Computed values

compound	case	method	remark	result
a C vacancy near the interface of SiO2 on 4H-SiC(11-20)	5.3 Å into the 4H-SiC from interface 1, at a site bonded to 4 Si	DFT (r2SCAN)	one site in one model; the same calculation in HSE06 missed its lab check	Hubbard U of the defect level, U_eff, with q = +1 as the middle charge state 0.21 eV; Hubbard U of the defect level, U_eff, with q = 0 as the middle charge state 1.04 eV; Hubbard U of the defect level, U_eff, with q = -1 as the middle charge state 0.07 eV
interface-adjacent O vacancy for o-HfO2(100) on a-SiO2	0.6 Å into the amorphous SiO2 from interface 1, at a site bonded to 1 Hf + 1 Si	DFT (r2SCAN)	one site in one model; the carrier is trapped on other atoms nearby; not converged with the cell's size; the same calculation in HSE06 missed its lab check	Hubbard U of the defect level, U_eff, with q = -1 as the middle charge state -0.42 eV